low-density a-InGaZnO₄ model with ρ = 5.24 g·cm⁻³, H atom (of a hydroxyl; nearest O at 0.973 and 2.39 Å; its O has In at 2.11 Å (which has 5 O), Zn at 2.17 Å (4 O), Zn at 2.19 Å (4 O)) at interstitial H (charge +1; as a hydroxyl; nearest metals In at 2.6 Å, Zn at 2.7 Å, Zn at 2.7 Å, Zn at 2.7 Å and Ga at 3.3 Å) by DFT (r2SCAN) (remark: such values missed their lab check, which had only other elements; a learned potential made the glass) -> C_Q(²H) 0.279 MHz, quadrupolar asymmetry parameter ηQ 0.03